Relaxed structures from a DFT study of Al on Si's site next to P on Si's site in SiC (F-43m); 3C polytype

They can include metastable forms, forms that only their symmetry keeps from distorting, and reference structures, such as a clean host or a free molecule. Many lattices were held, and may come from another functional. Learned potentials proposed many of the starting structures, and made any amorphous part.

A supercell with the defect (1 Al, 45 C, 1 P and 43 Si atoms), relaxed in r2SCAN:
90
Lattice="6.535 6.535 -4.3567 -6.535 4.3567 -6.535 -6.535 4.3567 6.535" pbc="T T T"
C -1.065 9.838 -9.824
Si 0.021 8.712 -8.705
Si -2.184 10.907 -8.705
C -1.08 7.644 -7.63
C -3.264 9.805 -7.626
C 1.1 9.801 -7.619
Si -4.337 6.536 -6.555
Si 0.001 6.537 -6.535
Si -2.18 8.714 -6.533
Si 2.186 8.708 -6.528
Si -4.361 10.899 -6.535
Si 0.004 10.887 -6.53
C -5.481 5.405 -5.484
C -1.078 5.448 -5.434
C -3.279 7.627 -5.435
C 1.09 7.625 -5.445
C -5.447 9.804 -5.449
C -1.095 9.804 -5.444
C -3.284 11.994 -5.45
C -5.534 14.152 -5.358
Si -4.351 4.34 -4.357
Si 0.004 4.358 -4.351
Si -6.551 6.533 -4.358
Si -2.178 6.537 -4.358
Si 2.176 6.53 -4.359
Si -4.36 8.717 -4.355
Si -0.001 8.716 -4.353
Si -6.539 10.886 -4.353
Si -2.19 10.9 -4.361
P -6.536 15.228 -4.355
Si -4.369 13.072 -4.339
C -1.101 3.27 -3.257
C -7.614 5.434 -3.263
C -3.279 5.448 -3.277
C 1.092 5.449 -3.26
C -5.449 7.614 -3.278
C -1.091 7.625 -3.267
C 3.264 7.613 -3.276
C -7.626 9.801 -3.268
C -3.271 9.804 -3.266
C 1.087 9.801 -3.267
C -5.442 11.971 -3.255
Si -2.183 4.359 -2.18
Si 2.183 4.359 -2.18
Si -8.717 6.54 -2.19
Si -4.361 6.533 -2.18
Si -0.002 6.542 -2.173
Si -6.542 8.71 -2.181
Si -2.179 8.713 -2.18
Si 2.188 8.719 -2.176
Si -8.709 10.893 -2.166
Si -4.353 10.886 -2.171
C -1.05 1.049 -1.053
C -3.257 3.258 -1.087
C 1.094 3.268 -1.094
C -5.444 5.442 -1.088
C -1.093 5.447 -1.092
C -7.625 7.624 -1.091
C -3.27 7.622 -1.094
C 1.086 7.637 -1.079
C -5.447 9.801 -1.092
C -1.088 9.803 -1.092
C -3.255 11.98 -1.078
C -9.748 9.853 -1.041
Si -2.176 2.175 0.016
Si -4.356 4.352 0.007
Si 0.004 4.356 -0.008
Si -6.539 6.538 -0.002
Si -2.188 6.526 0.001
Si -8.707 8.73 -0.001
Si -4.363 8.711 -0.007
Si -0.02 8.714 0.013
Si -2.175 10.872 -0.002
C -1.079 3.268 1.078
C -7.637 5.446 1.076
C -3.271 5.442 1.09
C -9.8 7.625 1.088
C -5.446 7.635 1.08
C -1.1 7.612 1.089
C -3.269 9.798 1.085
Si -2.183 4.344 2.182
Si -6.535 4.375 2.173
Si -8.709 6.535 2.176
Si -4.369 6.538 2.174
Si -2.184 8.705 2.165
C -3.225 3.217 3.223
C -5.494 5.496 3.214
C -3.259 7.632 3.269
Si -6.515 6.537 4.338
Al -4.351 4.371 4.352

A supercell with the defect (1 Al, 45 C, 1 P and 43 Si atoms), relaxed in HSE06:
90
Lattice="6.535 6.535 -4.3567 -6.535 4.3567 -6.535 -6.535 4.3567 6.535" pbc="T T T"
C -1.064 9.84 -9.825
Si 0.021 8.712 -8.706
Si -2.184 10.907 -8.705
C -1.08 7.645 -7.63
C -3.264 9.805 -7.626
C 1.1 9.801 -7.619
Si -4.338 6.536 -6.554
Si 0.001 6.537 -6.535
Si -2.18 8.714 -6.533
Si 2.186 8.708 -6.528
Si -4.361 10.899 -6.535
Si 0.004 10.886 -6.529
C -5.483 5.404 -5.485
C -1.078 5.448 -5.433
C -3.279 7.627 -5.435
C 1.09 7.625 -5.445
C -5.447 9.804 -5.449
C -1.096 9.804 -5.444
C -3.284 11.995 -5.45
C -5.537 14.151 -5.355
Si -4.352 4.34 -4.358
Si 0.004 4.358 -4.35
Si -6.551 6.532 -4.358
Si -2.178 6.537 -4.358
Si 2.176 6.53 -4.359
Si -4.36 8.717 -4.355
Si -0.001 8.716 -4.353
Si -6.539 10.886 -4.353
Si -2.19 10.9 -4.361
P -6.537 15.229 -4.354
Si -4.369 13.072 -4.339
C -1.101 3.27 -3.257
C -7.614 5.434 -3.263
C -3.28 5.449 -3.277
C 1.092 5.449 -3.26
C -5.449 7.614 -3.278
C -1.091 7.625 -3.267
C 3.264 7.613 -3.276
C -7.626 9.801 -3.268
C -3.271 9.804 -3.266
C 1.087 9.801 -3.267
C -5.442 11.971 -3.255
Si -2.183 4.359 -2.18
Si 2.183 4.359 -2.18
Si -8.716 6.54 -2.19
Si -4.362 6.533 -2.18
Si -0.002 6.542 -2.173
Si -6.542 8.71 -2.181
Si -2.179 8.713 -2.18
Si 2.188 8.718 -2.176
Si -8.708 10.894 -2.166
Si -4.353 10.886 -2.17
C -1.049 1.048 -1.052
C -3.257 3.258 -1.087
C 1.094 3.268 -1.093
C -5.443 5.441 -1.088
C -1.093 5.447 -1.092
C -7.625 7.624 -1.091
C -3.27 7.622 -1.094
C 1.086 7.637 -1.079
C -5.447 9.801 -1.093
C -1.088 9.803 -1.092
C -3.255 11.98 -1.078
C -9.746 9.854 -1.039
Si -2.176 2.175 0.016
Si -4.356 4.352 0.007
Si 0.004 4.356 -0.008
Si -6.538 6.537 -0.001
Si -2.188 6.526 0.001
Si -8.706 8.73 0
Si -4.363 8.711 -0.007
Si -0.02 8.714 0.013
Si -2.175 10.873 -0.002
C -1.079 3.268 1.078
C -7.638 5.446 1.076
C -3.271 5.442 1.091
C -9.8 7.625 1.089
C -5.446 7.635 1.08
C -1.1 7.612 1.089
C -3.269 9.798 1.085
Si -2.183 4.344 2.181
Si -6.535 4.374 2.172
Si -8.709 6.535 2.177
Si -4.368 6.538 2.174
Si -2.183 8.705 2.166
C -3.223 3.215 3.222
C -5.495 5.498 3.213
C -3.259 7.632 3.269
Si -6.516 6.537 4.338
Al -4.351 4.371 4.352

A supercell with the defect (1 Al, 45 C, 1 P and 43 Si atoms), relaxed in PBEsol:
90
Lattice="6.535 6.535 -4.3567 -6.535 4.3567 -6.535 -6.535 4.3567 6.535" pbc="T T T"
C -1.064 9.84 -9.825
Si 0.021 8.713 -8.706
Si -2.184 10.907 -8.705
C -1.08 7.645 -7.631
C -3.264 9.805 -7.626
C 1.1 9.801 -7.619
Si -4.339 6.536 -6.553
Si 0.001 6.537 -6.536
Si -2.181 8.713 -6.533
Si 2.186 8.708 -6.528
Si -4.361 10.899 -6.536
Si 0.004 10.886 -6.529
C -5.484 5.404 -5.486
C -3.284 11.995 -5.45
C -1.078 5.447 -5.433
C -3.28 7.627 -5.435
C 1.089 7.624 -5.445
C -5.447 9.804 -5.449
C -1.096 9.804 -5.444
C -5.537 14.152 -5.356
Si -4.352 4.341 -4.358
Si -6.551 6.532 -4.358
Si -2.178 6.537 -4.358
Si 2.175 6.53 -4.359
Si -4.361 8.717 -4.355
Si -0.002 8.716 -4.353
Si -6.539 10.886 -4.353
Si -2.191 10.9 -4.361
P -6.537 15.23 -4.354
Si 0.004 4.357 -4.35
Si -4.369 13.072 -4.34
C -1.101 3.27 -3.256
C -7.613 5.433 -3.262
C -3.28 5.449 -3.277
C 1.091 5.449 -3.259
C -5.449 7.614 -3.278
C -1.091 7.625 -3.267
C 3.263 7.613 -3.277
C -7.626 9.801 -3.268
C -3.271 9.804 -3.266
C 1.086 9.801 -3.267
C -5.442 11.971 -3.255
Si -2.184 4.36 -2.181
Si 2.183 4.358 -2.18
Si -8.715 6.539 -2.189
Si -4.362 6.533 -2.18
Si -0.002 6.542 -2.173
Si -6.541 8.71 -2.182
Si -2.179 8.713 -2.18
Si 2.187 8.717 -2.177
Si -8.708 10.894 -2.167
Si -4.353 10.886 -2.17
C -1.049 1.048 -1.051
C -3.257 3.258 -1.087
C 1.094 3.268 -1.093
C -5.443 5.441 -1.087
C -1.093 5.447 -1.092
C -7.625 7.624 -1.09
C -3.27 7.622 -1.094
C 1.086 7.637 -1.079
C -5.447 9.801 -1.093
C -1.087 9.803 -1.093
C -3.255 11.98 -1.078
C -9.747 9.853 -1.04
Si -2.176 2.175 0.016
Si -4.356 4.351 0.008
Si 0.004 4.357 -0.008
Si -6.538 6.537 -0.001
Si -2.188 6.526 0.001
Si -8.706 8.729 0
Si -4.362 8.711 -0.007
Si -0.019 8.714 0.013
Si -2.174 10.873 -0.001
C -1.079 3.269 1.078
C -7.638 5.445 1.076
C -3.27 5.442 1.091
C -9.8 7.625 1.088
C -5.445 7.635 1.081
C -1.1 7.612 1.089
C -3.269 9.798 1.085
Si -2.182 4.345 2.181
Si -6.535 4.373 2.171
Si -8.709 6.535 2.176
Si -4.367 6.539 2.174
Si -2.182 8.706 2.166
C -3.224 3.215 3.222
C -5.494 5.497 3.213
C -3.259 7.632 3.269
Si -6.517 6.537 4.34
Al -4.352 4.371 4.352

A supercell with the defect (1 Al, 45 C, 1 P and 43 Si atoms), relaxed in RPBE:
90
Lattice="6.535 6.535 -4.3567 -6.535 4.3567 -6.535 -6.535 4.3567 6.535" pbc="T T T"
C -1.066 9.838 -9.823
Si 0.02 8.712 -8.706
Si -2.185 10.907 -8.704
C -1.08 7.645 -7.63
C -3.264 9.805 -7.625
C 1.1 9.801 -7.619
Si -4.338 6.536 -6.554
Si 0.001 6.537 -6.536
Si -2.181 8.713 -6.532
Si 2.185 8.708 -6.528
Si -4.361 10.899 -6.536
Si 0.004 10.886 -6.529
C -5.481 5.407 -5.484
C -3.284 11.995 -5.45
C -1.078 5.447 -5.433
C -3.28 7.627 -5.435
C 1.089 7.625 -5.445
C -5.447 9.804 -5.449
C -1.096 9.804 -5.444
C -5.534 14.151 -5.359
Si -4.351 4.341 -4.358
Si -6.551 6.533 -4.358
Si -2.178 6.537 -4.358
Si 2.175 6.53 -4.359
Si -4.361 8.717 -4.355
Si -0.002 8.716 -4.353
Si -6.539 10.886 -4.353
Si -2.191 10.9 -4.361
P -6.536 15.229 -4.354
Si 0.004 4.357 -4.35
Si -4.368 13.071 -4.34
C -1.101 3.27 -3.257
C -7.613 5.434 -3.262
C -3.28 5.449 -3.277
C 1.091 5.449 -3.26
C -5.449 7.615 -3.278
C -1.091 7.625 -3.267
C 3.263 7.613 -3.277
C -7.626 9.801 -3.268
C -3.271 9.805 -3.266
C 1.086 9.801 -3.267
C -5.442 11.971 -3.256
Si -2.184 4.36 -2.18
Si 2.183 4.358 -2.18
Si -8.715 6.54 -2.189
Si -4.362 6.533 -2.179
Si -0.002 6.542 -2.174
Si -6.542 8.71 -2.181
Si -2.179 8.713 -2.18
Si 2.187 8.718 -2.177
Si -8.709 10.893 -2.167
Si -4.353 10.886 -2.17
C -1.051 1.05 -1.053
C -3.257 3.258 -1.087
C 1.094 3.268 -1.093
C -5.443 5.441 -1.087
C -1.093 5.447 -1.092
C -7.625 7.624 -1.09
C -3.27 7.622 -1.094
C 1.086 7.637 -1.08
C -5.447 9.801 -1.093
C -1.087 9.803 -1.093
C -3.255 11.98 -1.078
C -9.747 9.852 -1.04
Si -2.176 2.176 0.016
Si -4.356 4.352 0.008
Si 0.004 4.357 -0.008
Si -6.538 6.537 -0.001
Si -2.188 6.526 0.001
Si -8.706 8.729 0
Si -4.362 8.711 -0.007
Si -0.019 8.714 0.012
Si -2.175 10.873 -0.002
C -1.079 3.269 1.078
C -7.638 5.445 1.076
C -3.271 5.442 1.091
C -9.8 7.625 1.088
C -5.445 7.635 1.081
C -1.1 7.612 1.089
C -3.269 9.798 1.085
Si -2.183 4.344 2.181
Si -6.535 4.374 2.172
Si -8.709 6.535 2.176
Si -4.368 6.538 2.174
Si -2.183 8.705 2.166
C -3.224 3.216 3.222
C -5.494 5.496 3.214
C -3.259 7.631 3.269
Si -6.517 6.537 4.339
Al -4.351 4.37 4.352
